DFT results

According to rVV10, Lu replacing In (6-fold site) in In₃Se₄ (indium selenide) in R-3m, No. 166 (1/12 substitution) has a density of states within about 0.4 eV of the Fermi energy of 0.248 states/eV per atom. At the HISS level, Ir2Rh3Ni2 in P-1 shows a density of states within about 0.4 eV of the Fermi energy of 0.809 states/eV per atom. According to SCAN+rVV10, La2PdSi3 in Fmmm has a density of states within about 0.4 eV of the Fermi energy of 0.427 states/eV per atom. According to r²SCAN+SOC, Pt replacing Cu (next to 2 Cu and 4 Zn) in intermetallic Ba₂Cu₄Zn₅ in C2/m, No. 12 (Pt doping level: 8.33%) has a density of states within about 0.4 eV of the Fermi energy of 0.438 states/eV per atom. According to r²SCAN, a neutral O vacancy in Sr2TiTaO6 in Fm-3m (30-atom cell) has a density of states within about 0.4 eV of the Fermi energy of 0.282 states/eV per atom. At the PBEsol level, intermetallic Mg₂CoZn₃ in R-3m, No. 166 shows a density of states within about 0.4 eV of the Fermi energy of 0.461 states/eV per atom. At the LDA level, Sb replacing Ta in L12 Rh₃Ta in Pm-3m, No. 221 (1/8 substitution) shows a density of states within about 0.4 eV of the Fermi energy of 0.650 states/eV per atom. At the PBEsol level, Nb2Mn2FeAl in Cmcm shows a density of states within about 0.4 eV of the Fermi energy of 0.988 states/eV per atom, a spin polarisation of the electronic states near the Fermi level of 33.95 %, a Voigt–Reuss–Hill shear modulus of 102.2 GPa, an aggregate Young's modulus Y (VRH) of 265.0 GPa, a maximum zone-centre vibrational frequency of the computational cell of 450.1 cm⁻¹ and a largest single-site spin moment (m_max) of 1.525 Bohr magnetons. According to r²SCAN+rVV10, Ta2W2SSe7 in Pm has a density of states within about 0.4 eV of the Fermi energy of 0.440 states/eV per atom. According to PBEsol, C₃N₃P₂Ti₈ in P-3m1, No. 164 has a density of states within about 0.4 eV of the Fermi energy of 0.340 states/eV per atom, a Voigt–Reuss–Hill shear modulus of 161.0 GPa, an aggregate Young's modulus Y (VRH) of 394.6 GPa, a single-crystal elastic constant C11 of 414.4 GPa, a single-crystal elastic constant C12 of 132.6 GPa and a single-crystal elastic constant C13 of 156.3 GPa. According to AM05, Ti replacing Nb in ordered Ta₂.₅Nb₀.₅Rh in P-4m2, No. 115 (1/4 substitution) has a density of states within about 0.4 eV of the Fermi energy of 0.689 states/eV per atom. According to r²SCAN+rVV10, Ir replacing Y in AlB2-type B₂Y in P6/mmm, No. 191 (1/8 substitution) has a density of states within about 0.4 eV of the Fermi energy of 0.202 states/eV per atom.